monoclinic HfO2 (P21/c), Al on Hf's site next to Ta on Hf's site, charge +1, spin 1/2, about C1 symmetry, nucleus: Hf with 7 O at 2.03 to 2.31 Å, 2.31 Å from the atom with the most spin by PBEsol on HSE06 geometries (remark: a lower, rearranged state exists) → atomic spin population (Voronoi partitioning) -0.009 electrons